At the r²SCAN level, CuMgF<sub>5</sub> [C2/c, no. 15] shows a rigidity modulus of 34.3 GPa, a Young's modulus (Y) of 91.2 GPa, a Poisson ratio of 0.33, a volumetric mass density of 3.75 g cm⁻³, a hydrostatic bulk modulus of 89.7 GPa and a universal anisotropy factor A<sub>U</sub> of 6.4.
At the r²SCAN level, Ti2FePt9 [P4/mmm] shows a DOS at the Fermi level of 0.39 per eV per atom.